DFT results

Hf7TiO16 (P1); DFT-r2SCAN; Frohlich coupling (hole) 3.4; Frohlich coupling (electron) 8.4
NaCl-type strontium oxide; DFT-r2SCAN; Frohlich coupling (hole) 4.3; Frohlich coupling (electron) 2.5
3R-copper indium oxide; DFT-r2SCAN; Frohlich coupling (hole) 2.4; Frohlich coupling (electron) 0.83
shandite-type Co3InSnS2; DFT-r2SCAN; Frohlich coupling (hole) 0.37; Frohlich coupling (electron) 0.61
Mg2CdSeS2 (Cmc21); DFT-r2SCAN; Frohlich coupling (hole) 2.1; Frohlich coupling (electron) 0.82
B3 magnesium telluride; DFT-r2SCAN; Frohlich coupling (hole) 1.2; Frohlich coupling (electron) 0.52
Na2TiI6 (P21/c); DFT-r2SCAN; Frohlich coupling (hole) 2.2; Frohlich coupling (electron) 2.7
ordered Cd0.25Zn0.75Se (P-43m); DFT-r2SCAN; Frohlich coupling (hole) 0.97; Frohlich coupling (electron) 0.40
ordered Ga0.5Al0.5Sb (R3m); DFT-r2SCAN; Frohlich coupling (hole) 0.086; Frohlich coupling (electron) 0.037
ScAlO3 perovskite (Pnma); DFT-r2SCAN; Frohlich coupling (hole) 3.2; Frohlich coupling (electron) 5.1
MgZn2O3 (Cc); DFT-r2SCAN; Frohlich coupling (hole) 3.2; Frohlich coupling (electron) 0.96
2H-copper scandium oxide (P63/mmc); DFT-r2SCAN; Frohlich coupling (hole) 3.4; Frohlich coupling (electron) 1.4